First-principles data

Ba1 La1 Te2 (R-3m), P at the Te position, on 1 of 14 sublattice sites; LDA; D(E) averaged from about 0.4 eV below to about 0.4 eV above E_F: 0.472 states/eV per atom